ordered Al₀.₅Ga₀.₅ (R3̄m), neutral interstitial hydrogen atom (Hᵢ), -1.5% equibiaxial strain in (0001) ∥ cubic {111}, supercell size: 32 atoms, μ at the Al-rich limit | r²SCAN (remark: doubtful) | defect formation energy: 0.91 eV
CaTiSb₂ (R3̄m), hafnium substitutional on titanium (HfTi), 14.3% Hf-doped | PBEsol | density of electronic states g(E) within roughly 0.4 eV on either side of the Fermi level: 0.465 states/eV per atom
CoAl (112̄0) surface (P3m1), 8.0-Å-thick slab | r²SCAN | density of electronic states g(E) within roughly 0.2 eV on either side of the Fermi level: 0.551 states/eV per atom | DOS spin polarization near EF: -32.73 % | highest spin moment of any atom: 1.847 μ_B
Ti₂ZrMoSe₈ (C2/m) | rVV10 | net magnetic moment μ: 0.14 Bohr magnetons per atom
Y3Sc5N8 (C2/m), neutral Cu interstitial, 32-atom cell, from the pure elements | LDA (remark: doubtful: it includes the strain energy of another functional's geometry) | defect formation energy: 3.45 eV
Zr₃Cu₄Al₂ (100) surface (C2/m), 8.7-Å-thick slab | r²SCAN | density of electronic states g(E) within roughly 0.2 eV on either side of the Fermi level: 0.754 states/eV per atom
Co₃Pt₂Pd₂Ni (P4̄m2), aluminum substitutional on cobalt (AlCo) (site 3 of 3), sublattice concentration 1/12 | r2SCAN+rVV10 (remark: doubtful: it includes the strain energy of another functional's geometry) | substitution energy: -2.05 eV
K₂InBiBr₆ (R3), zinc substitutional on indium (ZnIn), sublattice concentration 1/4 | r²SCAN (remark: doubtful) | substitution energy: 1.13 eV